Calculated properties

Task: estimate the RPBE ΔSCF on r2SCAN+rVV10 geometries result for a C atom (in C11H10Co2O5; bonded to H, C and 2 Co) of the adsorbed product of the step CCTBA → CO* + C11H10Co2O5* (CCTBA dissociates at its Co-C bond) on bare Al(111) (coverage 0.91 per nm²) (remark: its lab check passed, but had no case like this; the product may have lower forms; a charge-transfer final state, so the main line may lie higher).
Answer: E_B(C 1s) (E_F = 0, calibrated to one experimental line) 284.24 eV

Task: estimate the PBEsol ΔSCF on r2SCAN+rVV10 geometries result for a C atom (in C16H41HfN4; bonded to 2 H, N and C; C-N 1.48 Å, C-C 1.52 Å; one of 3 alike) of reacted Hf(NEt2)4 (turned into C16H41HfN4 (with H from the slab, on O)) on OH-terminated m-HfO2(-111) (terminal OH: 2.3 nm⁻², bridging OH: 2.3 nm⁻²) (at a coverage of 0.57/nm²) (remark: not checked against measurements; other products may be lower).
Answer: core-level C 1s binding-energy shift (relative to C bonded to 2 H, N and C in gaseous Hf(NEt2)4, a mean over 8 such atoms) -0.15 eV

Task: estimate the ωB97M-V//ωB97X-D3(BJ) result for the gas-phase dissociation SnCl(NMe2)⁺ → SnCl + NMe2⁺ (rearranged) (remark: not checked against measurements; a structure keeps a stray imaginary mode).
Answer: energy of dissociation at 0 K 0.63 eV

Q: What does optB88-vdW//rev-vdW-DF2 give for H transfer from adsorbed CH3CH2OH to the surface, leaving adsorbed CH3CH2O, on Ir(111) already bearing 1.9 MeCp ligands per square nanometer (lateral cell area: 1.61 nm²) (remark: the same calculation in rev-vdW-DF2 missed its lab check on clean surfaces' barriers; it binds differently on the clean surface; the clean surface's cell may differ in width)?
A: The coverage-induced shift of the transition-state energy from its clean-surface value, both relative to the gas phase is 0.00 eV.

Q: What does r2SCAN+rVV10 give for the reaction Si-O + HCl → Si-Cl + H-O of one molecule with one Si-O bond in Si40O70 model of amorphous SiOₓ with x = 1.75 (attack on Si bonded to 3 O and 1 Si, at one 1.65 Å bond chosen for a low-energy TS, the leaving O linking 2 Si at 146°) (remark: the glass is a bond-switching model; rough, as the saddle's unstable mode wasn't resolved)?
A: The ΔE_ZPE at the TS (vs. free gas + empty glass) is 0.05 eV.

Q: What does r2SCAN give for Ca-Zr co-doped h-BN-like GaN (16.7% Ca, 16.7% Zr of cation sites), constrained to be planar (wz (0001) in-plane lattice, ε_∥ = -2%, 1 SQS, Ga32Ca8Zr8N48) (remark: not checked against measurements)?
A: The ΔE relative to the wurtzite film is 396.1 meV per formula unit.

Q: What does rev-vdW-DF2 give for N adatom on bare WC(0001), W-terminated (remark: the same calculation in r2SCAN+rVV10 missed its lab check on barriers)?
A: The E_d (hopping, easiest direction) is 1.052 eV.

Task: estimate the r2SCAN+rVV10 result for a short-circuited Rh(001)/PbZr0.5Ti0.5O3(001)/Rh(001) capacitor with a tetragonal P4mm film (16 cation planes thick, ending in (Zr,Ti)O2 below and PbO above, ordered alloy, fcc Rh strained to fit the film, single domain) (remark: not checked against measurements; the electrode is strained by up to 6.0%; an interface reacted).
Answer: up-minus-down polarization difference in n-type SBH, averaged over both electrodes 0.41 eV, energy asymmetry between the polar states, E(P_up) − E(P_down) -0.82 J m-2 and V_TE at which both polarities are equally favorable in energy (first-order estimate) 0.50 V

Q: What does r2SCAN ΔSCF on r2SCAN+rVV10 geometries give for a Cl atom (bonded to W, and to Rh of the surface; one of 2 alike) of intact adsorbed WCl6 on clean Rh(111) (at a coverage of 1.01/nm²) (remark: not checked against measurements; at best metastable, as a reacted form is lower)?
A: The BE(Cl 2p3/2) + Φ(adsorbate-free surface) − BE(Cl 2p3/2, Cl bonded to W in WCl6 gas) is -2.06 eV, the Cl 2p3/2 BE shift, initial-state part (adsorbate-free surface WF added, reference: Cl bonded to W in gas-phase WCl6) is 0.22 eV and the Cl 2p3/2 BE shift due to final-state effects, referenced to Cl bound to W in WCl6 vapor (WF of the adsorbate-free surface added to the BE) is -2.28 eV.

Q: What does r2SCAN give for near-interface O vacancy in Al2O3/Si(001) (d = 0.5 Å into a-Al2O3 from the lower Si(001) interface (interface 2), site bonded to 1×Al + 1×Si) (remark: one site in one model; a metastable level in HSE06; includes a wider rearrangement of the stack; not converged with the cell's size; a lower structure may be missing; the same calculation in HSE06 missed its lab check)?
A: The E_t − E_v (+2/+1), Si is 0.19 eV.

Task: estimate the r2SCAN result for diffusion of interstitial titanium in tantalum diboride [P6/mmm, no. 191].
Answer: Bader charge on Ti at the saddle point 0.78 e, magnetic moment of Ti at the transition state 0 μB, transition-state relaxation volume 23.9 Å³, shortest Ti-B interatomic distance at the saddle point 1.97 angstrom and shortest Ti-Ta interatomic distance at the saddle point 2.08 angstrom

Task: estimate the r2SCAN+rVV10 result for the reaction H2O(g) → OH* + H* (dissociative adsorption; OH goes to the Ga atom and H to the Sb atom) at two bonded surface atoms (bare Ga and bare Sb) on clean (110) face of GaSb (lateral cell area of 1.58 nm²).
Answer: transition-state interatomic distance of the O–Ga bond made in the reaction 1.90 angstrom, transition-state interatomic distance of the H–Sb bond made in the reaction 1.90 angstrom, R(O-H) in the transition-state geometry, bond broken 1.48 angstrom and ν_i(TS), lower bound 877 cm^-1

Task: estimate the r2SCAN on HSE06 geometries result for the complex formed by a carbon substitutional on oxygen and a zinc substitutional on aluminum in corundum (aluminum(III) oxide) (charge +2, spin 1/2, about C1 symmetry, nucleus: O with 4 Al at 1.83 to 1.98 Å, 2.53 Å from the atom with the most spin) (remark: in a test radical the isotropic part was over 25% off the all-electron value).
Answer: Fermi contact hyperfine coupling a_iso of ¹⁷O -15.5 MHz and anisotropic ¹⁷O hyperfine coupling constant b (A∥ = a + 2b) -6.87 MHz

Q: What does r2SCAN+rVV10 give for HBr adsorbed on AlN(10-10), with one OH on each top Al and one H on each top N (coverage 1.08 per nm², intact) (remark: the surface is metastable, as it has a lower form; at best metastable, as a reacted form is lower in r2SCAN+rVV10)?
A: The shortest donor-H-to-acceptor distance in O-H···Br hydrogen bonds from the surface is 2.74 angstrom and the maximum change in Br–H bond length upon adsorption is 0.007 angstrom.

Q: What does r2SCAN give for the Ge-O pair (Ge on Cu's site and interstitial O) in Cu [Fm-3m] (108-site supercell, 1.82 Å apart, sharing no host neighbours, O beside 3 Cu)?
A: The relaxation volume difference ΔΩ_rel (pair minus sum of isolated defects) is 2.2 Å³, the max. displacement of a matrix atom is 0.30 angstrom, the Bader charge on Ge is 0.50 e, the d_min(Ge-Cu) is 2.35 angstrom, the off-centre shift of germanium relative to its lattice site is 0.39 angstrom and the Bader charge on O is -1.14 e.

Task: estimate the harmonic transition-state theory on RPBE//rev-vdW-DF2 result for the surface reaction BH3* + Br* ⟶ BH2* + HBr* on the W(110) slab (remark: a lower path, on which other bonds change too, may exist).
Answer: log10 of the site-normalized forward rate constant in s⁻¹ at unit coverages, 200 °C -12.5, log10 of the site-normalized forward rate constant in s⁻¹ at unit coverages, 300 °C -7.8, log10 of the site-normalized forward rate constant in s⁻¹ at unit coverages, 400 °C -4.5 and log10(k_rev/s⁻¹) at 300 °C, per site at unit coverages 8.0

Task: estimate the RPBE//rev-vdW-DF2 result for CH3CH2NCH2 surface species on a Ni2Al3(10-11) slab with aluminum termination (remark: the same calculation in rev-vdW-DF2 missed its lab check on binding energies).
Answer: harmonic free energy of adsorption at 10 Pa and 200 °C -0.32 eV, harmonic free energy of adsorption at 10 Pa and 300 °C -0.04 eV and harmonic free energy of adsorption at 10 Pa and 400 °C 0.24 eV

Task: estimate the LAK on r2SCAN geometries result for a Ga atom (bonded to 5 O; to 6 O without the defect; 2.13 Å from the defect) at an O vacancy (charge 0; the missing O was bonded to 2 In and 1 Ga; nearest metals In at 1.9 Å, In at 2.1 Å, Ga at 2.1 Å, In at 3.4 Å and In at 3.5 Å) in a-In-Ga-O (cation ratio In:Ga = 3:1) (remark: such values missed their lab check; a learned potential made the glass; it may ionize in a larger cell).
Answer: gallium-71 quadrupolar coupling C_Q -22.2 MHz

Task: estimate the r2SCAN result for Ga on Zn's site next to a vacancy of Zn in InGaZnO4 [P2/m] (with its cations ordered, net spin 1 μB at charge 0 and 0 μB at charge -1) (remark: one charge is never the lowest (negative U); from an extrapolated curve; such values missed their lab check).
Answer: relaxation energy in charge state 0, from the equilibrium geometry of charge state -1 0.34 eV and Huang–Rhys S of the final charge state 0 after a vertical transition at the geometry of charge state -1 7.5

Q: What does ωB97M-V/SMD//B3LYP-D4 give for the third intermediate in the aqueous cleavage of the Si-C bond of SiF3-C(SiH3)3 (a cluster model of SiC or SiCO) by F⁻ (3 further explicit waters, etchant at 1 mol/L, associative path; at this point: with the bond broken and a new group on the center)?
A: The q_IAO(central Si) is 2.10 e, the net atomic charge of the leaving C from IAO population analysis is -1.52 e and the Wiberg bond index of the newly formed Si–O bond is 0.46.

Q: What does transition-state theory with Eckart tunneling on CCSD(T)//ωB97X-D3(BJ) give for the gas-phase conversion of Pt(CH3)2(CO)2 to Pt(CH3)Br(CO)2 via protonolysis by HBr with release of CH4 (remark: the same calculation in ωB97M-V missed its lab check on rates; its basis overbinds saddles with such heavy atoms, so the barrier is probably too low)?
A: The common logarithm of the high-pressure limiting rate coefficient in cm³ molecule⁻¹ s⁻¹ at 100 °C is -23.3, the common logarithm of the high-pressure limiting rate coefficient in cm³ molecule⁻¹ s⁻¹ at 200 °C is -21.3, the common logarithm of the high-pressure limiting rate coefficient in cm³ molecule⁻¹ s⁻¹ at 300 °C is -19.9 and the common logarithm of the high-pressure limiting rate coefficient in cm³ molecule⁻¹ s⁻¹ at 400 °C is -18.9.

Q: What does LDA give for a CuInP2S6-type monolayer of CuInP2Se6 (at +4% biaxial strain, in a form with no polar shift, on the polar form's lattice) (remark: not checked against measurements)?
A: The ΔE relative to the polar state is 128.87 meV per 10-atom cell.

Q: What does r2SCAN ΔSCF on HSE06 geometries give for an N atom (bonded to 4 Ga at 1.90 to 1.95 Å; 3.2 Å from the defect's centre; 1.7 Å into the GaN from the interface at the Ga face (0001) of GaN) at an N vacancy with added O (charge +1; 1.5 Å into the GaN from the interface at the Ga face (0001) of GaN) in a stack of GaN(0001)–Al2O3 interface structure (remark: atoms' shifts narrowly missed their lab check; one small model of the interface; the glass has partly ordered)?
A: The N 1s core-level shift (CLS) referenced to the same atom in the defect-free cell is 0.50 eV.

Q: What does HSE06 give for a lanthanum substitutional on hafnium in hafnium(IV) silicate [I41/amd, no. 141] (charge +1, spin 1, about C1 symmetry, nucleus: O with 1 Si at 1.66 Å and 2 Hf at 2.19 to 2.29 Å, 2.25 Å from the atom with the most spin) (remark: the defect's images may have set the spin's place)?
A: The principal component of A(¹⁷O) with the smallest absolute value is 1.45 MHz, the oxygen-17 hyperfine interaction tensor eigenvalue with the middle absolute value is 2.16 MHz, the largest-magnitude principal value of the ¹⁷O hyperfine tensor is -84.9 MHz and the core-polarisation term of the isotropic ¹⁷O HFCC is 24.4 MHz.

Task: estimate the transition-state theory on HSE06-D3(BJ)//r2SCAN+rVV10 with a ωB97M-V cluster correction result for the reaction N-Si(SiCl3)(NH2)2* + NH3 → N-Si(NH2)3* + SiHCl3 (co-reactant's ligand exchange; following N-H* + Si2Cl6 → N-Si(SiCl3)Cl2* + HCl and then N-Si(SiCl3)Cl2* + NH3 → N-Si(SiCl3)Cl(NH2)* + HCl and then N-Si(SiCl3)Cl(NH2)* + NH3 → N-Si(SiCl3)(NH2)2* + HCl; the grafted Si is bonded to one NH of the surface; SiCl3 = trichlorosilyl) on β-Si3N4(0001) surface with 6.0 NH2/nm² and 6.0 NH/nm² (lateral cell size 1.50 nm²) (remark: r2SCAN+rVV10 missed its lab check on barriers).
Answer: log10 of the barrier-crossing rate in s⁻¹ per vacant site from the gas phase at 100 °C and 1 Torr -3.3, log10 of the barrier-crossing rate in s⁻¹ per vacant site from the gas phase at 200 °C and 1 Torr -2.3, log10 of the barrier-crossing rate in s⁻¹ per vacant site from the gas phase at 300 °C and 1 Torr -1.7, log10 of the barrier-crossing rate in s⁻¹ per vacant site from the gas phase at 400 °C and 1 Torr -1.2, lg(k/s⁻¹) for passage over the barrier from the adsorbed state at 100 °C 1.9 and lg(k/s⁻¹) for passage over the barrier from the adsorbed state at 200 °C 3.8

Q: What does r2SCAN give for P substituting for Al at the Σ5 (210)[001] symmetric tilt grain boundary in CsCl-type RuAl (one solute atom per 1.19 nm²) (remark: not checked against measurements)?
A: The ΔE_seg for the lowest-energy segregation site, bulk RuAl substitutional reference (negative = attractive) is -0.84 eV.

Task: estimate the r2SCAN result for C trapped at a vacancy of Zr in ZrB2 [P6/mmm] (C next to 3 B, host B displaced off the lattice sites).
Answer: d_min(C-B) 1.72 angstrom, d(C–V_B) with the vacancy at the nearest ideal B site 0.01 angstrom and d(C–nearest vacant Zr site) 2.5 angstrom

Task: estimate the HSE06-D3(BJ)//r2SCAN+rVV10 result for the etch step (*Ge)2(*SiH)Ge• + Cl2(g) → (*Ge)2(*SiH)GeCl + Cl(g) (the dangling bond taking Cl from Cl2) on hydrogen-passivated Si0.5Ge0.5(100)-2×1 surface with a single H bonded to every dimer atom (1.22 nm² slab model) (remark: this method missed its lab check on barriers; no saddle was found; one random arrangement of the alloy; other bonds change too; semilocal DFT tends to lower or remove radicals' barriers; the barrier from the intact adsorbed state is unknown).
Answer: effective barrier (largest energy rise from an earlier to a later state along the pathway, including desorption) 1.60 eV

Q: What does RPBE at r2SCAN's lattice give for the complex formed by a gallium substitutional on indium and a silicon substitutional on indium in c-diindium trioxide (charge +1, C1 symmetry, local vibrational mode: the 3rd highest of 4 found about its light atoms) (remark: its lab check passed, but had no case like this)?
A: The harmonic frequency is 710 cm^-1.

Task: estimate the r2SCAN with half a core hole result for an O atom (neighbours Ga at 1.88 Å (which has 4 O), Zn at 2.01 Å (4 O), Zn at 2.04 Å (4 O), Zn at 2.07 Å (4 O); 3.14 Å from the defect) at an O vacancy (charge +2; the missing O was bonded to 2 Ga and 1 Zn; nearest metals Ga at 3.0 Å, Zn at 3.0 Å, Ga at 3.0 Å, Ga at 3.0 Å and Ga at 3.7 Å) in a-Ga-Zn-O (cation ratio Ga:Zn = 1:1) (spectral broadening 1 eV, measured ZnO peak used as the energy calibration standard) (remark: such values missed their lab check; a learned potential made the glass; includes a lasting rearrangement of the glass).
Answer: onset energy of the oxygen K-edge NEXAFS spectrum at the 0.25 Mb level 532.52 eV, intensity-weighted mean energy of the O K-edge absorption (528–548 eV) 538.84 eV and O K-edge absorption peak energy (single peak) 535.8 eV

Q: What does ωB97X-D3(BJ) give for the gas-phase reaction MoOCl4 + Si(OCH3)(OSiH3)3 → Mo(OSi(OSiH3)3)(CH3O)Cl4 (second reactant: a molecular model of a methoxy group; surface modeled: silica)?
A: The interatomic distance of the former Si–O bond in the product is 4.96 angstrom, the Mayer's bond order for the ruptured silicon-oxygen bond in the reaction product is 0.00, the Mo–O internuclear separation for the product's new bond is 1.80 angstrom, the Mo–O Mayer bond order in the product (new bond) is 1.21, the Si–O internuclear separation for the product's new bond is 1.67 angstrom and the Si–O Mayer bond order in the product (new bond) is 0.91.

Task: estimate the HSE06 result for a nickel substitutional on boron in boron nitride [F-43m, no. 216] (charge -1, spin 1, about Cs symmetry, nucleus: B with 4 N at 1.51 to 1.59 Å, 2.59 Å from the atom with the most spin, mean of 2 alike) (remark: in a test radical the isotropic part was over 25% off the all-electron value).
Answer: smallest-magnitude ¹¹B A-tensor principal component 0.60 MHz, intermediate-magnitude principal value of the ¹¹B hyperfine tensor -2.62 MHz, ¹¹B hyperfine tensor eigenvalue of largest magnitude -3.16 MHz and part of the ¹¹B hyperfine constant a_iso due to core-electron spin polarization 0.25 MHz